First-principles data

Q: What does r²SCAN+rVV10 give for tetragonal (P42/nmc) ZrO₂ co-doped with 6.25 at.% Ca and 6.25 at.% Mo (cation basis) (0 GPa, Zr₂₈Ca₂Mo₂O₆₄ quasirandom supercell, single configuration)?
A: The average Bader charge per Ca atom is 1.60 e, the average Bader charge per Zr atom is 2.70 e, the average Bader charge per Mo atom is 2.82 e and the average Bader charge per O atom is -1.32 e.

Q: What does LAK on r²SCAN geometries give for an O atom (bonded to 1 In, 1 Ga and 1 Zn; 3.82 Å from the defect) at interstitial H (charge +1; as a hydroxyl; nearest metals In at 2.4 Å, In at 2.6 Å, Ga at 3.0 Å, In at 3.1 Å and In at 3.3 Å) in amorphous In-Ga-Zn oxide (In:Ga:Zn = 3:2:1) (remark: such values missed their lab check; a learned potential made the glass)?
A: The nuclear quadrupole coupling constant C_Q of ¹⁷O is 3.39 MHz.

Task: estimate the DFT-r2SCAN result for a carbon-on-silicon antisite adjacent to a boron atom occupying a silicon lattice site in 4H-carborundum (4H polytype, +1 charge state, Si site with 4 C neighbors at 1.88–1.89 Å) (remark: such values missed their lab check).
Answer: ΔEB(C 1s) w.r.t. perfect bulk (initial-state approx., 1 atom, 1.5 Å from defect center) 2.92 eV, ΔEB(C 1s) w.r.t. perfect bulk (initial-state approx., 1 atom, 1.7 Å from defect center) 4.19 eV, carbon 1s initial-state core-level shift (CLS) in binding energy with respect to the pristine crystal, for the one atom with the lower value among 2 inequivalent types 2.1 Å from the center of the defect 0.55 eV, initial-state C 1s core-level binding energy shift relative to the pristine crystal for an atom 2.1 Å from the defect center (higher value of 2 inequivalent site types at that distance) 0.65 eV, carbon 1s initial-state core-level shift (CLS) in binding energy with respect to the pristine crystal, for the one atom with the lower value among 2 inequivalent types 2.4 Å from the center of the defect 1.25 eV and initial-state C 1s core-level binding energy shift relative to the pristine crystal for an atom 2.4 Å from the defect center (higher value of 2 inequivalent site types at that distance) 1.35 eV

Task: estimate the r²SCAN ΔSCF result for an O atom (of a hydroxyl; neighbours Zn at 1.97 Å (which has 4 O), Zn at 2.07 Å (4 O), In at 2.34 Å (6 O); H at 0.993 Å; 0.99 Å from the defect) at interstitial H (charge +1; as a hydroxyl; nearest metals Zn at 2.3 Å, Zn at 2.4 Å, Zn at 2.5 Å, Zn at 2.6 Å and In at 2.8 Å) in amorphous multicomponent oxide with In, Ga and Zn cations in a mole ratio of 1:3:6 (remark: a learned potential made the glass; includes a lasting rearrangement of the glass; without the cell's charged background, about 0.2 eV higher per unit of positive charge).
Answer: EB(O 1s) − ⟨EB(O 1s, defect-free film)⟩ 1.29 eV

Q: What does DFT-PBEsol give for a single zinc adatom at an A-type step, with its square microfacet, on Au(111)?
A: The adsorption energy difference between the foot of the step and the terrace (step minus terrace, negative if the step is favored) is -0.715 eV.

Task: estimate the r²SCAN+rVV10 result for the reaction Si-CH3 + H2S → Si-SH + CH4 of one molecule with one Si-CH3 bond in OSG network (SiCOH) of composition Si₂₂C₂₂O₃₃H₆₆ with as many CH3 groups as silicon atoms (at one 1.84 Å bond picked as typical, with the attacked Si bonded to O at 1.62, O at 1.63, O at 1.63 and C at 1.84 Å, and the leaving C to 3 H and 1 Si at angles of 111°, 111° and 111° to the bond, with the molecule beside it, before it reacts) (remark: the glass is a bond-switching model).
Answer: Si–C distance for the scissile bond (attacked to departing atom) 1.84 Å, internuclear distance r between the attacked silicon and the sulfur of the attacking molecule 4.57 Å, distance between the S of the molecule and the transferred H 1.35 Å and r(leaving C···transferred H) 4.41 Å

Task: estimate the ωB97M(2) with measured sublimation enthalpies result for the reaction WO2Cl2(g) + 8/3 BH3(g) → W(s) + 2/3 BCl3(g) + 2 BH2OH(g) + H2(g) (remark: the same calculation in ωB97M-V missed its lab check).
Answer: reaction enthalpy at 298 K -3.51 eV

Q: What does RPBE on rescaled r²SCAN geometries give for Br trapped at a vacancy of Si in Ni2Si in Pnma (Br next to 10 Ni, including the vacancy's formation, Br taken from Br2 gas, removed Si referred to the pure element) (remark: not checked against measurements)?
A: The energy of solution ΔE_sol (ZPE not included) is 4.38 eV and the solution energy E_sol with r²SCAN ZPE is 4.40 eV.